r2SCAN+rVV10 predicts that KBa4Bi3O [I4/mcm] has a shear modulus G of 18.0 GPa, an elastic modulus of 44.2 GPa, a negative ratio of transverse to axial strain of 0.23, a mass density of 6.06 g/cc, a bulk modulus of 27.0 GPa and a universal anisotropy index A^U of 0.09.

r2SCAN predicts that Yb5Au3 [I4/mcm] has a shear modulus G of 18.5 GPa, an elastic modulus of 49.7 GPa, a negative ratio of transverse to axial strain of 0.34, a mass density of 11.7 g/cc, a bulk modulus of 51.0 GPa and a universal anisotropy index A^U of 0.59.

r2SCAN gives YIrPO [P4/nmm] a shear modulus G of 60.2 GPa, an elastic modulus of 157 GPa, a negative ratio of transverse to axial strain of 0.30, a mass density of 8.73 g/cc, a bulk modulus of 124 GPa and a universal anisotropy index A^U of 1.7.

r2SCAN predicts that TaNi4 [I4/m] has a shear modulus G of 80.9 GPa, an elastic modulus of 218 GPa, a negative ratio of transverse to axial strain of 0.35, a mass density of 11.8 g/cc, a bulk modulus of 236 GPa and a universal anisotropy index A^U of 1.4.

r2SCAN predicts that Bi3O5 [C2/m] has a shear modulus G of 28.4 GPa, an elastic modulus of 74.0 GPa, a negative ratio of transverse to axial strain of 0.30, a mass density of 9.05 g/cc, a bulk modulus of 57.7 GPa and a universal anisotropy index A^U of 16.

r2SCAN predicts that La2ZnSi [P21/m] has a shear modulus G of 28.9 GPa, an elastic modulus of 73.6 GPa, a negative ratio of transverse to axial strain of 0.27, a mass density of 5.74 g/cc, a bulk modulus of 53.8 GPa and a universal anisotropy index A^U of 0.67.

r2SCAN gives Y2TaNi9 [P4/mmm] a shear modulus G of 78.1 GPa, an elastic modulus of 201 GPa, a negative ratio of transverse to axial strain of 0.29, a mass density of 9.26 g/cc, a bulk modulus of 157 GPa and a universal anisotropy index A^U of 0.11.

r2SCAN gives BiGa2SbO8 [Cmmm] a shear modulus G of 96.1 GPa, an elastic modulus of 248 GPa, a negative ratio of transverse to axial strain of 0.29, a mass density of 7.37 g/cc, a bulk modulus of 191 GPa and a universal anisotropy index A^U of 1.5.

r2SCAN predicts that SrMg3In2 [C2/m] has a shear modulus G of 19.6 GPa, an elastic modulus of 49.9 GPa, a negative ratio of transverse to axial strain of 0.27, a mass density of 3.93 g/cc, a bulk modulus of 36.4 GPa and a universal anisotropy index A^U of 1.0.

r2SCAN gives ScVP [P4/nmm] a shear modulus G of 83.4 GPa, an elastic modulus of 211 GPa, a negative ratio of transverse to axial strain of 0.26, a mass density of 4.60 g/cc, a bulk modulus of 148 GPa and a universal anisotropy index A^U of 2.3.

r2SCAN predicts that Cs2CaH4 [I4/mmm] has a shear modulus G of 10.6 GPa, an elastic modulus of 26.1 GPa, a negative ratio of transverse to axial strain of 0.24, a mass density of 3.15 g/cc, a bulk modulus of 16.4 GPa and a universal anisotropy index A^U of 0.83.

r2SCAN gives Mg2HfRh3 [P-3m1] a shear modulus G of 75.4 GPa, an elastic modulus of 195 GPa, a negative ratio of transverse to axial strain of 0.29, a mass density of 9.58 g/cc, a bulk modulus of 155 GPa and a universal anisotropy index A^U of 0.01.

r2SCAN+U gives SrBiMn2O6 [Cm] a shear modulus G of 75.5 GPa, an elastic modulus of 193 GPa, a negative ratio of transverse to axial strain of 0.27, a mass density of 7.12 g/cc, a bulk modulus of 141 GPa and a universal anisotropy index A^U of 0.28.

r2SCAN gives YCuAl11 [C2/m] a shear modulus G of 30.5 GPa, an elastic modulus of 82.2 GPa, a negative ratio of transverse to axial strain of 0.35, a mass density of 3.42 g/cc, a bulk modulus of 89.5 GPa and a universal anisotropy index A^U of 0.48.

r2SCAN gives BaMgAuAl2 [Imm2] a shear modulus G of 29.9 GPa, an elastic modulus of 76.2 GPa, a negative ratio of transverse to axial strain of 0.27, a mass density of 5.62 g/cc, a bulk modulus of 56.0 GPa and a universal anisotropy index A^U of 0.33.

r2SCAN predicts that La4Pd5Au2 [P2/m] has a shear modulus G of 25.2 GPa, an elastic modulus of 69.2 GPa, a negative ratio of transverse to axial strain of 0.37, a mass density of 9.60 g/cc, a bulk modulus of 88.8 GPa and a universal anisotropy index A^U of 0.22.

r2SCAN+rVV10 predicts that C12H11N3OS [P-1] has a shear modulus G of 6.8 GPa, an elastic modulus of 17.6 GPa, a negative ratio of transverse to axial strain of 0.30, a mass density of 1.54 g/cc, a bulk modulus of 13.7 GPa and a universal anisotropy index A^U of 4.2.

r2SCAN+rVV10 gives RhSF [P3m1] a shear modulus G of 34.8 GPa, an elastic modulus of 87.2 GPa, a negative ratio of transverse to axial strain of 0.25, a mass density of 5.71 g/cc, a bulk modulus of 42.8 GPa and a universal anisotropy index A^U of 3.9.

r2SCAN+rVV10 predicts that Y2Bi [I4/mmm] has a shear modulus G of 33.1 GPa, an elastic modulus of 83.0 GPa, a negative ratio of transverse to axial strain of 0.25, a mass density of 7.30 g/cc, a bulk modulus of 55.2 GPa and a universal anisotropy index A^U of 0.40.

r2SCAN gives GaAl3P4 [P-43m] a shear modulus G of 52.9 GPa, an elastic modulus of 133 GPa, a negative ratio of transverse to axial strain of 0.25, a mass density of 2.78 g/cc, a bulk modulus of 89.6 GPa and a universal anisotropy index A^U of 0.49.

r2SCAN predicts that Tm2Ni2Sn [P4/mbm] has a shear modulus G of 40.9 GPa, an elastic modulus of 108 GPa, a negative ratio of transverse to axial strain of 0.32, a mass density of 10.2 g/cc, a bulk modulus of 99.3 GPa and a universal anisotropy index A^U of 0.41.

r2SCAN predicts that aragonite-type europium(II) carbonate has a shear modulus G of 31.9 GPa, an elastic modulus of 82.6 GPa, a negative ratio of transverse to axial strain of 0.29, a mass density of 5.49 g/cc, a bulk modulus of 63.0 GPa and a universal anisotropy index A^U of 0.47.

r2SCAN gives Sr3MgIn3 [C2/m] a shear modulus G of 14.7 GPa, an elastic modulus of 38.0 GPa, a negative ratio of transverse to axial strain of 0.29, a mass density of 4.40 g/cc, a bulk modulus of 30.7 GPa and a universal anisotropy index A^U of 1.4.

r2SCAN predicts that Cu8Al [I4/mmm] has a shear modulus G of 55.8 GPa, an elastic modulus of 150 GPa, a negative ratio of transverse to axial strain of 0.34, a mass density of 8.43 g/cc, a bulk modulus of 158 GPa and a universal anisotropy index A^U of 2.3.